| Compound | Method | Remark | Energy barrier for migration of silver self-interstitials parallel to [332̄] [eV] |
|---|---|---|---|
| Ag self-diffusion along the Σ11 (113)[1-10] symmetric tilt grain boundary in fcc Ag | RPBE | the same calculation in r2SCAN missed its lab check; may depend on the cell's width | 0.39 |